Computed values

When Ru impurity in Mo$_3$Al (Pm$\bar{3}$n, no. 223) (rich limits set by the pure elements or spontaneous vacancies, ignoring other compounds) is calculated with PBEsol on r2SCAN geometries (remark: the same calculation in r2SCAN missed its lab check; this route is in doubt), the equilibrium activation energy Q for diffusion via Mo vacancies in the Mo-rich limit, measured from its lowest-energy site is 6.38 eV and the activation energy for Mo-vacancy-mediated diffusion at equilibrium under Al-rich conditions, referenced to the most stable site is 6.06 eV.

We ran optB86b-vdW on r2SCAN geometries on K impurity in MoN (molybdenum mononitride) (Pnma, no. 62) (rich limits set by the pure elements or spontaneous vacancies, ignoring other compounds) (remark: the same calculation in r2SCAN missed its lab check; the perfect host can distort, which makes this less sure; this route is in doubt) and found that its equilibrium activation energy Q for diffusion via Mo vacancies in the Mo-rich limit, measured from its lowest-energy site is 3.41 eV and its activation energy for Mo-vacancy-mediated diffusion at equilibrium under N-rich conditions, referenced to the most stable site is 2.33 eV.